Calculated properties

HISS run on CoO8Cl2 (space group R-3, no. 148) (remark: doubtful: differences from other cells or methods may come from unequal k-meshes, smearings or other settings) finished: effective mass of electrons = 9.00 m₀
r2SCAN+SOC run on Cu4C4N4TeSeS2 (space group Cm, no. 8) finished: effective mass of electrons = 0.53 m₀
PBEsol run on Ca4GeS5 (space group I4, no. 79) (remark: doubtful) finished: effective mass of electrons = 0.44 m₀
LDA run on Se4TeO (space group C2, no. 5) finished: effective mass of electrons = 0.46 m₀
PBEsol run on Cs2HfCl5I (space group I4mm) (remark: doubtful) finished: effective mass of electrons = 1.65 m₀
r2SCAN run on SrMnTeO6 (space group P312, no. 149) finished: effective mass of electrons = 1.05 m₀
SCAN run on InGa3Al8As12 (space group Cm, no. 8) (remark: doubtful) finished: effective mass of electrons = 0.33 m₀
r2SCAN run on KRbLi2Te2 (space group P4mm, no. 99) finished: effective mass of electrons = 0.27 m₀
rSCAN run on CaMgMo2O8 (space group P422, no. 89) finished: effective mass of electrons = 1.94 m₀
r2SCAN run on La2NSeF (space group C2/m, no. 12) finished: effective mass of electrons = 1.03 m₀
LDA run on HfTeSe4 (space group P2/m, no. 10), 2D sheet, layer count 2 finished: effective mass of electrons = 0.17 m₀
r2SCAN run on Cd3Mg2ZnSe5Te (space group Cm, no. 8) finished: effective mass of electrons = 0.14 m₀
mBJ run on Cs2Se3 (space group Cmc21, no. 36) finished: effective mass of electrons = 0.63 m₀
r2SCAN+D3(BJ) run on ordered HfS1.2Se0.8 (space group C2/m, no. 12), 2D sheet, layer count 2 (remark: doubtful) finished: effective mass of electrons = 0.46 m₀
r2SCAN+D3(BJ) run on W3Mo2S7Se3 (space group Cm, no. 8) finished: effective mass of electrons = 0.63 m₀
mBJ run on SbAsN2O2 (space group P1) finished: effective mass of electrons = 0.76 m₀
HSE06 run on LaCrF6 (space group Fm-3m, no. 225) (remark: doubtful) finished: effective mass of electrons = 1.47 m₀
MS1 run on Mg2PbF6 (space group P-31m, no. 162) (remark: doubtful) finished: effective mass of electrons = 0.71 m₀
SCAN+rVV10 run on MgHg2ZnSe4 (space group I-42m) finished: effective mass of electrons = 0.07 m₀
r2SCAN+D3(BJ) run on In4Ga2Te3Se3 (space group Cm, no. 8) finished: effective mass of electrons = 0.12 m₀
r2SCAN+D3(BJ) run on B2TeSeS2 (space group P-1, no. 2) (remark: doubtful) finished: effective mass of electrons = 1.34 m₀
r2SCAN run on In2Se5 (space group I4/m, no. 87) finished: effective mass of electrons = 0.22 m₀
vdW-DF2 run on B4PAsSb2 (space group R3m, no. 160) finished: effective mass of electrons = 0.34 m₀
r2SCAN run on MnBeTe2 (space group Cm, no. 8) (remark: not the ground state) finished: effective mass of electrons = 1.43 m₀
r2SCAN run on Na2TeF6 (space group P312, no. 149) finished: effective mass of electrons = 1.65 m₀
r2SCAN run on CsRb2Ag3As2 (space group R-3m, no. 166) finished: effective mass of electrons = 0.32 m₀
r2SCAN+D3(BJ) run on MgS2C2O6F6 (space group R-3), sheet, 1 layer finished: effective mass of electrons = 0.73 m₀
r2SCAN+D3(BJ) run on InGa3Se3S (space group Pm, no. 6), 2D sheet, layer count 2 finished: effective mass of electrons = 0.20 m₀
PBEsol+D4 run on Ba3SiS5 (space group P-43m, no. 215) finished: effective mass of electrons = 0.65 m₀
r2SCAN run on CsRb3OBr2 (space group Immm, no. 71) finished: effective mass of electrons = 0.41 m₀
rVV10 run on GeAs2 (space group Pbam, no. 55), 2D sheet, 1-layer finished: effective mass of electrons = 0.19 m₀
r2SCAN run on Ag2Al6As3PTe4 (space group Fmm2, no. 42) finished: effective mass of electrons = 0.39 m₀